compound	symmetry	functional	result
InBiS2	R-3m, No. 166	PET-OMat-S (machine-learned potential)	elastic constant C44 24.87 GPa; ω_max(Γ) of the simulation cell 217.9 1/cm; Poisson's ratio (Voigt–Reuss–Hill average) 0.316; speed of sound (longitudinal, polycrystalline) 3.297 km s⁻¹; transverse elastic wave velocity in the polycrystal 1.709 km s⁻¹; θ_D from elastic constants 190.2 K
InGa3PSb3	P3m1	PET-OMAD-S (machine-learned potential)	elastic constant C44 21.23 GPa; Poisson's ratio (Voigt–Reuss–Hill average) 0.296; empirical Vickers hardness estimate 3.567 GPa; speed of sound (longitudinal, polycrystalline) 3.889 km s⁻¹; transverse elastic wave velocity in the polycrystal 2.094 km s⁻¹; θ_D from elastic constants 229.9 K
Ba2SrAg	P4/mmm, No. 123	PET-MAD-S 1.6 (machine-learned potential)	elastic constant C44 9.21 GPa; Poisson's ratio (Voigt–Reuss–Hill average) 0.245; speed of sound (longitudinal, polycrystalline) 2.491 km s⁻¹; transverse elastic wave velocity in the polycrystal 1.447 km s⁻¹; θ_D from elastic constants 132.9 K
MgAgZn2	I-4m2, No. 119	PET-OMat-S (machine-learned potential)	elastic constant C44 28.02 GPa; Poisson's ratio (Voigt–Reuss–Hill average) 0.351; speed of sound (longitudinal, polycrystalline) 3.778 km s⁻¹; transverse elastic wave velocity in the polycrystal 1.811 km s⁻¹; θ_D from elastic constants 237.0 K